With HSE06 (relaxed in HSE06), we obtain for oxygen vacancy in amorphous mixed In–Zn oxide, metal ratio In:Zn = 1:3 (realization no. 6 of the 153-atom cell, electron chemical potential at the CBM, atomic reference ½O2) (remark: a learned potential made the glass; not checked against measurements) a formation energy of the energetically most favourable site, charge +2 of 1.52 eV and a formation energy of the energetically most favourable site, charge 0 of 2.59 eV. With r2SCAN+rVV10, we obtain for the planar-constrained layered hexagonal phase of AlN with scandium occupying entire c-axis columns at a cation fraction of 50% (supercell of Al24Sc24N48, σij = 0 for all components) an effective coordination number of Al of 4.3, a mean interatomic distance from Al to its bonded neighbors of 1.982 angstrom, an effective coordination number of Sc of 4.9, a mean interatomic distance from Sc to its bonded neighbors of 2.126 angstrom, an effective coordination number of N of 4.5 and a mean interatomic distance from N to its bonded neighbors of 2.048 angstrom. Calculations on Fe replacing Al in monoclinic Al3 N4 Y1 (Cm) (ordered alloy, Wyckoff position 2a, coordinated by 4 N at an average distance of 1.96 Å) with HSE06 (remark: less sure for a partly filled d or f shell; the host's gap may be too narrow; this method missed its lab check) yield a transition level ε(0/-) measured from the VBM of 2.31 eV and a transition level ε(0/-) measured down from the CBM of 1.43 eV. With r2SCAN, we obtain for an N vacancy near the heterointerface of Al0.5Ga0.5N grown pseudomorphically on GaN(0001) (1.0 Å into the Al0.5Ga0.5N from interface 1, the Ga-face (0001) of GaN against Al0.5Ga0.5N, site bonded to 1 Al + 3 Ga) (remark: one site in one model; one charge is only metastable; the same calculation in HSE06 missed its lab check) an energy of the +3/+2 transition level relative to the valence-band edge of GaN of -0.09 eV, an energy of the +3/+1 transition level relative to the valence-band edge of GaN of -0.09 eV, an energy of the +2/+1 transition level relative to the valence-band edge of GaN of -0.09 eV, an energy of the +1/0 transition level relative to the valence-band edge of GaN of 2.50 eV and an energy of the 0/-1 transition level relative to the valence-band edge of GaN of 2.75 eV.